When LuOsB₂ in Pnma (face: (1 0 1)) is calculated with r2SCAN meta-GGA, the minimum surface energy among terminations of the (101) plane is 2.08 J m-2.